Crystal & Symmetry & System & Theory & WF [eV] \\
\hline
orthorhombic CoTa & Cmcm & (110) face, 12.7 Å slab & HSE06 & 4.10 \\